DFT results

compound & space group & system & functional & remark & result \\
\hline
MgO & Fm-3m & B on Mg's site next to N on O's site, charge 0, Cs symmetry, local vibrational mode: the 2nd highest of 4 & r2SCAN meta-GGA & its lab check passed, but had no case like this & isotope shift of the harmonic wavenumber (¹⁵N in place of ¹⁴N at the defect's N) -1.1 cm-1; isotope shift of the harmonic wavenumber (¹⁰B in place of ¹¹B at the defect's B) 33.4 cm-1 \\
Re at an Ta site in a-Ir$_{45}$Ta$_{55}$ & - & mean of the per-site values & PBEsol on r²SCAN geometries & not checked against measurements; a learned potential made the glass; only 2 sites gave a value & substitution energy (against bulk Re and bulk Ta) -0.01 eV \\
monoclinic ZrO$_{2}$ & P2$_{1}$/c & Au$_{Zr}$ center, N↑ − N↓ equivalent to 0 μB at q = +1 and 1 μB at q = 0 & r2SCAN meta-GGA & one charge is never the lowest (negative U); one vibration describes it poorly; such values missed their lab check & effective phonon energy (charge +1, along the +1/0 configuration coordinate) 80 meV; Huang Rhys factor (charge 0, from the geometry of charge +1) 88; effective phonon energy (charge 0, along the +1/0 configuration coordinate) 29 meV \\
the gas-phase reaction Hf(MeCp)2(CH3)2 + cyclo[NHSiH2NHSiH2] → Hf(NHSiH2NHSiH2(cyclo[C(CH3)CHCHCHCH]))(MeCp)(CH3)2 & - & second reactant: a molecular model of a silazane ring of two Si; surface modeled: silicon nitride & transition-state theory with Eckart tunneling on r²SCAN-D4//ωB97X-D3(BJ) & not checked against measurements; a structure keeps a stray imaginary mode; a lower saddle may exist & log10 of the rate constant in cm³ molecule⁻¹ s⁻¹ (100 °C, high-pressure limit) -33.5; log10 of the rate constant in cm³ molecule⁻¹ s⁻¹ (200 °C, high-pressure limit) -29.9; log10 of the rate constant in cm³ molecule⁻¹ s⁻¹ (300 °C, high-pressure limit) -27.5; log10 of the rate constant in cm³ molecule⁻¹ s⁻¹ (400 °C, high-pressure limit) -25.8 \\